r²SCAN gives a neutral Be-site vacancy (site 2 of 3) in tetragonal Be12 Pt1 (space group I4/mmm) (52-atom cell, Pt-rich) a ΔEf of 0.13 eV.

GGA-PBE predicts that neutral interstitial Cu in monoclinic Nb1 O4 Y1 (space group P21) (24-atom cell, from the pure elements) has a ΔEf of 3.32 eV.

GGA-PBE gives a neutral Zn-site vacancy (site 1 of 4) in monoclinic Cd1 Mg1 O6 Zn4 (space group Cm) (36-atom cell, from the pure elements) a ΔEf of 5.21 eV.

PET-OMat-S (machine-learned potential) gives neutral interstitial Zr in cubic H7 O1 Zr4 (space group P-43m) (24-atom cell, from the pure elements) a ΔEf of 6.05 eV.

PW91 gives neutral interstitial Al in monoclinic Al1 Ga2 N3 (space group Cm) (36-atom cell, from the pure elements) (remark: doubtful: it includes the strain energy of another functional's geometry) a ΔEf of 7.99 eV.

WC predicts that a neutral N-site vacancy (site 2 of 2) in orthorhombic C1 N3 Nb4 (space group Fmm2) (24-atom cell, from the pure elements) (remark: doubtful: it includes the strain energy of another functional's geometry) has a ΔEf of 4.70 eV.

GGA-PBE predicts that neutral interstitial Sr in orthorhombic Br2 Sr1 (space group Pnma) (24-atom cell, Br-rich) has a ΔEf of 8.65 eV.

r²SCAN predicts that neutral interstitial F in tetragonal Cd1 Mg2 O4 Zn1 (space group P4/mmm) (32-atom cell, from the pure elements) has a ΔEf of -0.22 eV.

GGA-PBEsol gives a neutral C-site vacancy (site 2 of 4) in monoclinic C4 Ge1 Si3 Sn2 (space group Cm) (30-atom cell, from the pure elements) a ΔEf of 1.01 eV.

GGA-PBE gives a neutral As-site vacancy in tetragonal Al3 As2 Sb1 (space group I-4m2) (54-atom cell, from the pure elements) (remark: doubtful) a ΔEf of 3.76 eV.

PBE+D3 predicts that a neutral As vacancy in Ga2NAs (space group P-4m2) (32-atom cell, from the pure elements) (remark: doubtful: it includes the strain energy of another functional's geometry) has a ΔEf of -0.59 eV.

optB88-vdW gives neutral antisite Mg on the Cd sublattice (site 2 of 2) in rhombohedral Cd2 Mg1 O4 Zn1 (space group R3m) (32-atom cell, from the pure elements) (remark: doubtful: it includes the strain energy of another functional's geometry) a ΔEf of -3.57 eV.

GGA-PBE predicts that a neutral Bi-site vacancy in orthorhombic As1 Bi1 Ga2 (space group C222) (under -1.5% of biaxial strain in the (110) plane (on the ordered crystal's own axes), 32-atom cell, from the pure elements) (remark: doubtful) has a ΔEf of 1.29 eV.

r²SCAN predicts that neutral interstitial Si in alpha-Si3N4 (28-atom cell, Si-rich) (remark: doubtful: it includes the strain energy of another functional's geometry) has a ΔEf of 6.36 eV.

SevenNet-0 (machine-learned potential) gives a neutral O-site vacancy (site 2 of 3) in theta-Al2O3 (60-atom cell, O-rich) a ΔEf of 6.86 eV.

GGA-PBE gives neutral interstitial Ge in hexagonal Ge2 Sn1 (space group P-6m2) (36-atom cell, Sn-rich) a ΔEf of 1.71 eV.

PET-MAD-S 1.6 (machine-learned potential) gives a neutral S-site vacancy in trigonal Hf2 S1 Se1 Te2 (space group P3m1) (24-atom cell, from the pure elements) (remark: doubtful: it includes the strain energy of another functional's geometry) a ΔEf of 4.64 eV.

MACE-MPA-0 (machine-learned potential) predicts that a neutral P-site vacancy in wurtzite BP (space group P63mc) (36-atom cell, P-rich) has a ΔEf of 3.63 eV.

PBEsol+D3(BJ) predicts that a neutral Ga-site vacancy (site 3 of 5) in triclinic As7 Ga5 In2 (space group P1) (28-atom cell, from the pure elements) (remark: doubtful: it includes the strain energy of another functional's geometry) has a ΔEf of 3.73 eV.

r²SCAN gives neutral interstitial O in monoclinic Be4 Cd1 S3 Se2 (space group Cm) (30-atom cell, from the pure elements) a ΔEf of -0.96 eV.

DFT-LDA gives a neutral Cu interstitial in wurtzite GaN (space group P63mc) (36-atom cell, Ga-rich) (remark: doubtful: it includes the strain energy of another functional's geometry) a ΔEf of 5.65 eV.

RPBE predicts that a neutral S vacancy (next to 2 Hf and 1 Sn) in a sheet of Hf3SnSe2S6 (36-atom cell, from the pure elements) (remark: doubtful: it includes the strain energy of another functional's geometry) has a ΔEf of 1.12 eV.

DFT-LDA gives a neutral Si-on-Zr antisite (site 3 of 3) in ZrSiC2 (space group P3m1) (36-atom cell, from the pure elements) (remark: doubtful: it includes the strain energy of another functional's geometry) a ΔEf of 0.23 eV.

GGA-PBE predicts that neutral interstitial H in rhombohedral Si2 Ta1 Zr1 (space group R-3m) (28-atom cell, from the pure elements) has a ΔEf of 0.52 eV.

WC gives a neutral Se-on-Cd antisite (7-fold site) in BaCd2CSe (space group P3m1) (under -1% of biaxial strain in the (0001) plane (on the ordered crystal's own axes), 30-atom cell, from the pure elements) (remark: doubtful: it includes the strain energy of another functional's geometry) a ΔEf of 0.34 eV.

GGA-PBEsol predicts that a neutral vanadium-site vacancy in trigonal Fe2 N3 V1 (space group P3m1) (24-atom cell, from the pure elements) (remark: doubtful) has a ΔEf of 2.91 eV.

SevenNet-0 (machine-learned potential) gives a neutral N-site vacancy (site 2 of 6) in trigonal Al1 Ga4 In1 N6 (space group P3m1) (36-atom cell, from the pure elements) a ΔEf of 4.00 eV.

SevenNet-l3i5+D3(BJ) (machine-learned potential) predicts that neutral interstitial Al in trigonal Al1 As2 Ga3 P2 (space group P3m1) (32-atom cell, from the pure elements) has a ΔEf of 1.51 eV.

MACE-MPA-0 (machine-learned potential) gives a neutral Mg vacancy in Au3Mg2 (space group P-3m1) (30-atom cell, Mg-rich) a ΔEf of 1.72 eV.

PBE+D3(BJ) gives a neutral S-site vacancy (site 3 of 4) in hexagonal Mo3 S8 Sn1 (space group P-6m2) (36-atom cell, from the pure elements) a ΔEf of 3.54 eV.

GGA-PBEsol gives neutral interstitial H in trigonal As3 B2 Ga1 (space group P3m1) (24-atom cell, from the pure elements) a ΔEf of 1.07 eV.

GGA-PBEsol gives a neutral Hf-site vacancy in rhombohedral C3 Hf1 Nb2 Ta1 (space group R3m) (28-atom cell, from the pure elements) (remark: doubtful: it includes the strain energy of another functional's geometry) a ΔEf of 4.35 eV.